| Crystal | Symmetry | Theory | Remark | Electron effective mass m* [m0] |
|---|---|---|---|---|
| LuSc3C2F4 | Cm | r2SCAN+SOC | doubtful | 0.66 |
| KAgZn3SO3 | Cm | DFT-PBEsol | - | 0.23 |
| BeHg2Te3 | Cmc21 | DFT-r2SCAN | - | 0.07 |
| Al3P2As | I-4m2 | DFT (LDA) | doubtful | 0.32 |